First-principles data

Calculations on a surface Ga atom (bonded to 3 N, and to Cl of the adsorbate; level with the adsorbate-free surface's top heavy atom; one of 2 alike) beside intact adsorbed ZrCl4 on clean GaN(10-10) (coverage 1.01 per nm²) with r²SCAN ΔSCF on r²SCAN+rVV10 geometries (remark: its lab check passed, but had no case like this; its calibration, in a metal, may not carry over) yield a BE(Ga 2p3/2) relative to E_vac of the surface prior to adsorption (single-line experimental calibration) of 1121.94 eV.

With PBEsol ΔSCF on r²SCAN+rVV10 geometries, we obtain for a surface Ga atom (bonded to 5 O; 4.4 Å below the adsorbate-free surface's top heavy atom) beside intact adsorbed Pt(MeCp)Me3 on amorphous InGaZnO4 with 6.9 OH per nm² (coverage 0.86 per nm²) (remark: its lab check passed, but had no case like this; one small patch, and a learned potential made the glass; the surface is metastable, as it has a lower form; partly dissociated, with a bond stretched by over 18%; its calibration, in a metal, may not carry over; a bond of the surface opens) a BE(Ga 2p3/2) relative to E_vac of the surface prior to adsorption (single-line experimental calibration) of 1121.78 eV.

With r²SCAN ΔSCF on r²SCAN+rVV10 geometries, we obtain for a surface Ga atom (bonded to 3 O, and to I of the adsorbate; 0.2 Å above the adsorbate-free surface's top heavy atom) beside reacted SiH2I2 (split into SiH2 (on O) and 2 × I (on Ga)) on bare (010) β-Ga2O3 (coverage 0.73 per nm²) (remark: its lab check passed, but had no case like this; the surface is metastable, as it has a lower form; its calibration, in a metal, may not carry over; other products may be lower) a BE(Ga 2p3/2) relative to E_vac of the surface prior to adsorption (single-line experimental calibration) of 1122.86 eV.